Computed values

- monoclinic HfO2 (space group P21/c), N on O's site next to Si on Hf's site, charge +2, spin 1/2, on the O site with 3 Hf at a mean 2.08 Å, about C1 symmetry, nucleus: Hf with 7 O at 2.03 to 2.28 Å, 4.37 Å from the atom with the most spin: HSE06 (remark: the isotropic part lacks core polarization) smallest-magnitude principal value of the ¹⁷⁷Hf hyperfine tensor 4.86 MHz, ¹⁷⁷Hf HFC principal value A_ii (second largest in magnitude) 4.95 MHz, largest-magnitude principal value of the ¹⁷⁷Hf hyperfine tensor 6.68 MHz